Simulation summary

- RhAl₅ in Amm2, neutral Rh vacancy, 36-atom supercell: DFT (PBEsol) mean outward shift of the defect site's first shell of neighbours -0.013 Å, largest shift of a host atom 0.206 Å
- Ga2AlSb3 in C2221, (110) surface, 5.8 Å film: DFT (PBEsol) mean distance to the nearest neighbour 2.622 Å, distance between the film's outermost nuclei 3.953 Å, shortest distance between two atoms 2.586 Å